DFT results

| crystal | system | method | remark | result |
|---|---|---|---|---|
| adsorbed CH$_3$NHCCH on Al/Co-terminated CoAl(110) | - | rev-vdW-DF2 | this method missed its lab check | E$_{ads}$ (negative if bound) -3.31 eV; formation energy referenced to gas-phase CH$_4$, NH$_3$ and H$_2$ 2.66 eV |
| atomic O on the Si-terminated IrSi(011) surface | axes b < a < c, 1.3 O atoms/nm², most stable site | RPBE on rescaled rev-vdW-DF2 geometries | the same calculation in rev-vdW-DF2 missed its lab check on pure metals | energy of adsorption per O atom from H$_2$O gas with release of H$_2$ gas (negative for an exothermic process) 0.37 eV |